gaseous TeHI, name: hydridoiodotellurium; PBE0-D3(BJ)//ωB97X-D3(BJ) (remark: not checked against measurements; probably a little low, as the bonds to iodine come out too short); vertical electron affinity (VEA) 0.98 eV; VDE of the anion 2.58 eV
gaseous B2Br4, name: diboron tetrabromide; ωB97M-V//ωB97X-D3(BJ) (remark: not checked against measurements); vertical electron affinity (VEA) 0.67 eV; adiabatic electron affinity (AEA) 2.10 eV; VDE of the anion 2.52 eV
gaseous TaCl2I, name: dichloroiodotantalum; PBE0-D3(BJ)//ωB97X-D3(BJ) (remark: not checked against measurements; a ground state's spin is unsure; probably a little low, as the bonds to iodine come out too short); vertical electron affinity (VEA) 1.41 eV
gaseous AuI, name: gold monoiodide; B2GP-PLYP-D3(BJ)//ωB97X-D3(BJ) (remark: not checked against measurements; probably a little low, as the bonds to iodine come out too short); vertical electron affinity (VEA) 1.92 eV; VDE of the anion 2.17 eV